ruthenium iridium silicide RuIr₂Si₂ (P3̄m1, #164) by r²SCAN -> ab-plane electron-phonon resistivity at room temperature 10.02 micro-ohm cm, phonon resistivity ρph parallel to c at room temperature 16.89 micro-ohm cm, electron-phonon coupling strength λ 0.372, average distance an electron travels between collisions at room temperature 9.089 nm
BaPdAlGa (R3m), on the lattice of BaPdZnGa by r²SCAN (remark: doubtful) -> c-axis unscreened plasma energy 3.009 eV, ρ0 × λ (∥ c) 17.34 10⁻¹⁶ Ω m²
titanium niobium molybdenum carbide Ti₄NbMo₃C₄ (R3m, #160) by HSE -> calculated energy band gap 0.00 eV
Sr₄GeS₅ (I4/mmm, #139) by HSE -> calculated smallest direct gap 1.839 eV
barium cobalt oxide Ba₂CoO₃ (Immm, #71) by r²SCAN -> ρ_calc 6.278 g/cm3, ⟨dNN⟩ 2.172 Å, a 3.865 Å, cell parameter along the b axis 4.018 Å, cell parameter along the c axis 13.00 Å, mean bond length between the Ba site and its 7 nearest neighbours 2.754 Å
Sr₂Mn₂OTe₂F₂ (I4/mmm, #139) by r²SCAN -> CBM effective mass 0.76 mₑ
Ga₅NP₄ (R3m, #160) by GGA-PBEsol -> volume 18.3 Å^3/atom
Pt-Ga compound Pt₇Ga (Fm3̄m, #225), constrained to the Rh₇Ga lattice by HSEsol -> calculated energy band gap 0.00 eV